DFT results

Ti8Ru3Pd (P4/mmm), neutral Ru vacancy (site 2 of 2), 48-atom cell, from the pure elements; r2SCAN+SOC (remark: doubtful: it includes the strain energy of another functional's geometry); ΔEf 2.9 eV
Nb6Mo5Mn (#71), neutral missing Mo atom (site 3 of 3), 24-atom cell, μi = μi(pure element); r2SCAN+rVV10; ΔEf 2.9 eV
HfWRuC (#187), neutral W interstitial, 32-atom cell, μi = μi(pure element); vdW-DF-cx (remark: doubtful: it includes the strain energy of another functional's geometry); ΔEf 2.1 eV
Rb4MnBr6 (#167), neutral missing Rb atom (8-fold site), 44-atom cell, μi = μi(pure element); HSE06 (remark: doubtful: it includes the strain energy of another functional's geometry); ΔEf 4.7 eV
Zn8SSe7 (#1), neutral missing Se atom (site 1 of 5), 32-atom cell, μi = μi(pure element); HSE06 (remark: doubtful: it includes the strain energy of another functional's geometry); ΔEf 3.7 eV
Rh (Fm-3m), neutral Rh interstitial, 27-atom cell, from the pure elements; MEAM (force field); ΔEf 12.8 eV
Ca3Ag7Zn2 (C2/m), neutral Ag-on-Ca antisite (20-fold site), 36-atom cell, from the pure elements; HSE06 (remark: doubtful: it includes the strain energy of another functional's geometry); ΔEf 1.0 eV
ZnIn2GeO6 (#146), neutral interstitial Cu atom, 40-atom cell, μi = μi(pure element); r2SCAN+D3(BJ)+SOC (remark: doubtful: it includes the strain energy of another functional's geometry); ΔEf 4.0 eV
RbCaCl3 (R3c), neutral Ca vacancy, 40-atom cell, from the pure elements; optB88-vdW (remark: doubtful: it includes the strain energy of another functional's geometry); ΔEf 9.7 eV
Sc3In2Al3N8 (#10), neutral missing N atom (site 1 of 3), 32-atom cell, μi = μi(pure element); PET-OMat-S+D3(BJ) (machine-learned potential); ΔEf 4.5 eV
Mg4PbP2As2 (#123), neutral missing Pb atom, 36-atom cell, μi = μi(pure element); LDA (remark: doubtful: it includes the strain energy of another functional's geometry); ΔEf 2.3 eV
YAlCO (#166), neutral missing Al atom, 32-atom cell, μi = μi(pure element); HSE06 (remark: doubtful: it includes the strain energy of another functional's geometry); ΔEf 6.6 eV
RhPtGa4 (#123), neutral Pt-on-Rh antisite, 48-atom cell, μi = μi(pure element); r2SCAN+SOC; ΔEf -0.4 eV
W7Mo (#229), neutral W-on-Mo antisite, Mo-rich environment, 32 atoms per supercell; r2SCAN+SOC (remark: doubtful: it includes the strain energy of another functional's geometry); ΔEf 0.0 eV
La3ZnO (#74), neutral La-on-Zn antisite, 30-atom cell, μi = μi(pure element); LDA (remark: doubtful: it includes the strain energy of another functional's geometry); ΔEf 0.8 eV
ScIn4GaN6 (#8), neutral Sc-on-In antisite (site 3 of 4), 36-atom cell, μi = μi(pure element); HSE06; ΔEf -3.8 eV
Ti2InGa (#123), neutral interstitial O atom, 32-atom cell, μi = μi(pure element); BEEF-vdW (remark: doubtful: it includes the strain energy of another functional's geometry); ΔEf -2.7 eV
FeAl2B2 (#127), neutral B interstitial, 40-atom cell, μi = μi(pure element); HSE06 (remark: doubtful: it includes the strain energy of another functional's geometry); ΔEf 1.4 eV
BaSn2O3 (#52), neutral missing Ba atom, 24-atom cell, μi = μi(pure element); r2SCAN; ΔEf 7.0 eV
CsLaTe2 (#166), neutral missing La atom, 28-atom cell, μi = μi(pure element); PBEsol; ΔEf 7.5 eV
CaLaSe2 (P4/mmm), neutral La vacancy, 32-atom cell, from the pure elements; HSE06 (remark: doubtful: it includes the strain energy of another functional's geometry); ΔEf 1.8 eV
Mg14YSn (#38), neutral interstitial C atom, 32-atom cell, μi = μi(pure element); rSCAN (remark: doubtful: it includes the strain energy of another functional's geometry); ΔEf 0.1 eV
RbAgBr3 (#87), neutral missing Br atom (4-fold site), 30-atom cell, μi = μi(pure element); TM (remark: doubtful: it includes the strain energy of another functional's geometry); ΔEf 1.1 eV
Pb5SnS5Se (Pm), neutral Pb vacancy (site 5 of 5), 24-atom cell, from the pure elements; r2SCAN; ΔEf 2.2 eV